Calculated properties

| Compound | Symmetry | Case | Method | Remark | Result |
|---|---|---|---|---|---|
| zinc niobium fluoride (ZnNbF6) | P312 | under biaxial strain of +0.8% in the (0001) plane | DFT-PBEsol | - | minimum optical phonon frequency ω_min at the Γ point (imaginary modes negative) 108.3 1/cm |
| NaInTe2 | C2 | - | DFT-PBEsol | without LO-TO splitting | maximum zone-center phonon frequency (no LO-TO splitting) 189 1/cm |